Crystal, Space group, System, Method, Remark, Result, experimental value
B4NPSb2, "R3m, no. 160", 1 GPa, GGA-PBEsol, -, density of states within about 0.2 eV of the Fermi level 0.082 states/eV per atom, -
Li2NbOsO6, "R3, no. 146", -1.2% biaxial strain parallel to (0001), PBE+rVV10L, -, density of states within about 0.2 eV of the Fermi level 0.602 states/eV per atom, -
MnNbGa2, P21, on the lattice of MnNbSi2, GGA-PBEsol, -, density of states within about 0.2 eV of the Fermi level 0.723 states/eV per atom; spin polarisation near the Fermi level 7.31 %; largest spin moment on one atom 1.589 μB, -
TaPbSe2, "P-6m2, no. 187", uniaxial strain ε = -3% along [11-20], LDA, -, "density of states within about 0.2 eV of the Fermi level 0.373 states/eV per atom; mean Fermi velocity 5.000 10⁵ m/s; uniaxial stress, positive in tension -4.384 GPa", -
Zr4CdGeC2, P-6m2, on the lattice of Zr4ZnGeC2, GGA-PBEsol, -, density of states within about 0.2 eV of the Fermi level 0.512 states/eV per atom, -
VWN2, "Pmm2, no. 25", -, GGA-PBEsol, -, density of states within about 0.2 eV of the Fermi level 0.472 states/eV per atom; mean Fermi velocity 4.023 10⁵ m/s, -
Mo, "Im-3m, no. 229", -, GGA-PBE, -, density of states within about 0.2 eV of the Fermi level 0.631 states/eV per atom; mean Fermi velocity 7.718 10⁵ m/s; energy relative to the fcc structure -420.0 meV/atom, -
beta-brass (ZnCu), "Pm-3m, no. 221", -, r²SCAN, -, density of states within about 0.2 eV of the Fermi level 0.234 states/eV per atom; mean Fermi velocity 13.40 10⁵ m/s, -
rutile-type WO2, -, -, r²SCAN, -, density of states within about 0.2 eV of the Fermi level 0.259 states/eV per atom, -
Au3Ag2Cu2Al2, P3m1, at 3 GPa, GGA-PBEsol, -, density of states within about 0.2 eV of the Fermi level 0.276 states/eV per atom, -
VWS2Se2, P3m1, on the lattice of TaWS2Se2, GGA-PBE, -, density of states within about 0.2 eV of the Fermi level 0.218 states/eV per atom; spin polarisation near the Fermi level -61.41 %; largest spin moment on one atom 1.073 μB, -
Zr2TiN3, P-3m1, -, rev-vdW-DF2, -, density of states within about 0.2 eV of the Fermi level 0.345 states/eV per atom, -
BAs, "P6_3/mmc, no. 194", -, GGA-PBEsol, -, density of states within about 0.2 eV of the Fermi level 0.315 states/eV per atom; mean Fermi velocity 11.10 10⁵ m/s, -
Cu, Fm-3m, -, GGA-PBE, -, density of states within about 0.2 eV of the Fermi level 0.308 states/eV per atom; mean Fermi velocity 10.76 10⁵ m/s; shear modulus (Hill average) 51.18 GPa; Young's modulus (Hill average) 136.9 GPa; elastic constant C11 176.3 GPa; elastic constant C12 123.0 GPa, "shear modulus 48.3 GPa (fcc), Young's modulus 120 GPa (293 K, soft), C11 168 GPa (fcc, single crystal, 298 K), C12 121.4 GPa (fcc)"
CoTe2, -, sheet, GGA-PBEsol, -, density of states within about 0.2 eV of the Fermi level 0.593 states/eV per atom, -
Fe2ZrSi2, "I4/mmm, no. 139", "(001) in-plane biaxial strain of +2.4%, no out-of-plane cell relaxation", rev-vdW-DF2, -, "density of states within about 0.2 eV of the Fermi level 0.634 states/eV per atom; energy relative to the unstrained cell 18.77 meV/atom; mean in-plane stress, positive in tension 8.935 GPa", -
SrAu5, "P6/mmm, no. 191", -, r²SCAN, doubtful, density of states within about 0.2 eV of the Fermi level 0.380 states/eV per atom, -
InAl2As3, "P3m1, no. 156", -, r2SCAN+rVV10, doubtful, density of states within about 0.2 eV of the Fermi level 0.346 states/eV per atom, -
B2 TiRu, "Pm-3m, no. 221", -, LDA, -, density of states within about 0.2 eV of the Fermi level 0.271 states/eV per atom, -
Si2CGe, P-4m2, -, r²SCAN, -, density of states within about 0.2 eV of the Fermi level 0.109 states/eV per atom, -
ZrTi2, "P6/mmm, no. 191", +0.5% biaxial strain parallel to (0001), GGA-PBE, -, density of states within about 0.2 eV of the Fermi level 1.081 states/eV per atom; mean Fermi velocity 2.446 10⁵ m/s, -
CuGaCd, "Pmmm, no. 47", -2.25% biaxial strain parallel to (001), WC, -, density of states within about 0.2 eV of the Fermi level 0.295 states/eV per atom; mean Fermi velocity 10.93 10⁵ m/s, -
MnFeAs, P-62m, +1.5% biaxial strain in the (10-10) plane, GGA-PBEsol, doubtful, density of states within about 0.2 eV of the Fermi level 0.487 states/eV per atom; spin polarisation near the Fermi level -17.58 %, -
Au2In, P63/mmc, -, LDA, -, density of states within about 0.2 eV of the Fermi level 0.269 states/eV per atom, -